Calculated properties

acetone adsorbed on bare α-Al2O3(0001), coverage 0.73 per nm², intact by r2SCAN+rVV10 → length of the shortest adsorbate-to-surface O-Al bond 1.87 Å, largest Δr(C–O) upon adsorption 0.029 Å, largest C-C bond length change upon adsorption -0.029 Å
O2 adsorbed on a bare NiAl(110) slab, coverage 1.08 per nm², reacted: split into 2 × O (on Al and Ni), 1 O-O bond opened by vdW-DF2 → length of the shortest adsorbate-to-surface O-Al bond 1.81 Å
OH adsorbed on Al-terminated γ-TiAl(110) by rev-vdW-DF2 → d(O_ads–Al_surf), shortest 1.91 Å, O–H bond length in the adsorbate 0.98 Å